Computed values

When MgSiAsP (space group I2_12_12_1) is calculated with DD-r2SCANH, the calculated VBM–CBM gap is 2.12 eV.
When TaPt5 (space group Cmmm) (pressurized to 8 GPa) is calculated with r2SCAN-L, the calculated VBM–CBM gap is 0.00 eV.
When BeZnTe2 (space group P3m1) is calculated with HSE06, the calculated VBM–CBM gap is 2.58 eV.
When GaAl3InBAs6 (space group Cm) is calculated with r2SCANh+SOC, the calculated VBM–CBM gap is 1.01 eV.
When Au3ZnAl2 (space group P4/mmm) is calculated with HSE06, the calculated VBM–CBM gap is 0.00 eV.
We ran HISS on MgCoGe (space group P4/nmm) and found that its calculated VBM–CBM gap is 0.00 eV.
We ran r2SCAN on Nb2RuCu (space group Fm-3m) and found that its calculated VBM–CBM gap is 0.00 eV.
We ran DD-r2SCANH on Ba2InTaO6 (space group Fm-3m) and found that its calculated VBM–CBM gap is 6.69 eV.